Simulation summary

formula  space group  case  method  result
Cu2ZnSiSSe3  Cm  +1.6% biaxial strain in the (001) plane  HSE  calculated direct band gap 1.665 eV; ΔE vs. the undeformed cell 2.884 meV/atom; average of the two in-plane principal stresses (tension taken as positive) 1.372 GPa
TiIrPt2  P4/mmm  -  GGA-PBEsol  Debye temperature from elastic constants 401.5 K
TiV2Co6Sn3  Immm  at 16 GPa  r²SCAN  near-Fermi-level density of states (DOS, window half-width ≈ 0.4 eV) 0.409 states/eV per atom; spin polarisation near the Fermi level 97.53 %; largest single-site spin moment (m_max) 1.172 Bohr magnetons
hexagonal CaPtAs  P-6m2  -  rSCAN  E_form -1.11 eV per atom
monoclinic MgCd2SeTe2  Cm  -  PET-MAD-S 1.6 (machine-learned potential)  volume per atom 32.4 A^3/atom
InOCl  Pmmn  -  M06-2X  calculated band gap 7.17 eV
Fr4BiAsN4  Fmm2  -  r²SCAN  E_form -0.05 eV per atom
rhombohedral Hf2SnS3Se3  R3  -  r2SCAN+rVV10  reciprocal of the direction-averaged inverse hole effective mass 0.345 mₑ